[harmonic transition-state theory on rev-vdW-DF2] surface reaction CCCHCCHO_ads → CCCHCCO_ads + H_ads on single-crystal Cu(111) (remark: this method missed its lab check on barriers): base-10 logarithm of the forward reaction rate constant in s⁻¹ at 200 °C = 4.5, base-10 logarithm of the forward reaction rate constant in s⁻¹ at 300 °C = 6.2, base-10 logarithm of the forward reaction rate constant in s⁻¹ at 400 °C = 7.3, log10 of the reverse reaction rate per site in s⁻¹ at unit coverages and 300 °C = 9.1